optB88-vdW gives neutral As_Rh (4-fold site) in As3Rh6SbSr (P-6m2, #187) (33-atom supercell, referenced to the pure elements) (remark: doubtful: it includes the strain energy of another functional's geometry) a defect formation energy of 2.45 eV.
AM05 gives the (001) surface plane of BaGaPt (P2_13, #198) (d_slab = 6.8 Å) a near-Fermi-level density of states (DOS, window half-width ≈ 0.2 eV) of 0.392 states/eV per atom.
MEAM (force field) predicts that the (100) surface plane of Ni7Pd3 (C2/m, #12) (d_slab = 6.4 Å) has a surface energy of 1.85 J m-2.
DFT-PBEsol gives the (010) surface plane of BiInSe3 (Pnma, #62) (d_slab = 6.1 Å) a surface energy of 0.43 J m-2.
HSEsol predicts that the (010) surface of NaAlSe2 (C2/c) (4.4 Å film) has a theoretical direct band gap of 4.072 eV.
DFT-r2SCAN gives Au4Ba3Cd4 (Immm, #71) a near-Fermi-level density of states (DOS, window half-width ≈ 0.4 eV) of 0.488 states/eV per atom.
r2SCAN+rVV10 predicts that neutral Se_Te (site 2 of 3) in Cd6S2SeTe3 (P3m1, #156) (36-atom supercell, referenced to the pure elements) has a defect formation energy of -0.54 eV.
DFT-HSE06 gives C_N in N2Rb2Te (C2/c, #15) (1-in-12 replacement) (remark: doubtful: a hybrid seldom loses a moment, so this one has probably kept a false state from its start) a theoretical maximum bandgap in the neighbourhood of the Fermi energy of 2.747 eV, a theoretical E_gap (HOMO-LUMO) of 0.000 eV, a total spin magnetic moment of the cell of 0.000 μB and a highest spin moment of any atom of 0.001 μB.
DFT-PBEsol predicts that the (001) surface of CrP4 (C2/c) (7.9 Å film) (remark: doubtful) has a theoretical VBM–CBM gap of 0.00 eV.
DFT-r2SCAN gives the (110) surface plane of Mg2PdSc (F-43m, #216) (d_slab = 7.1 Å) a theoretical VBM–CBM gap of 0.00 eV.
r2SCAN+rVV10+SOC gives WN (Pm-3m) a near-Fermi-level density of states (DOS, window half-width ≈ 0.4 eV) of 0.270 states/eV per atom.
r2SCAN+D3(BJ)+SOC gives the (110) surface plane of Hf3Rh2Zr (P4/mmm, #123) (d_slab = 4.6 Å) a near-Fermi-level density of states (DOS, window half-width ≈ 0.2 eV) of 0.869 states/eV per atom.
DFT-PBEsol gives the (111) surface of Sc6Ga2N (Fm-3m) (10.0 Å film) a surface energy of 1.44 J m-2.
DFT-HSE06 predicts that Sb_Sn in NbNiSn (P6_3/mmc, #194) (1-in-12 replacement) has a near-Fermi-level density of states (DOS, window half-width ≈ 0.4 eV) of 0.498 states/eV per atom.
LAK gives neutral O_i in AlInO2 (R-3m, #166) (28-atom supercell, referenced to the pure elements) (remark: doubtful: it includes the strain energy of another functional's geometry) a defect formation energy of 0.00 eV.
r2SCAN+rVV10 predicts that neutral Y_Ga in GaI4Y (C2/m, #12) (36-atom supercell, referenced to the pure elements) has a defect formation energy of -1.53 eV.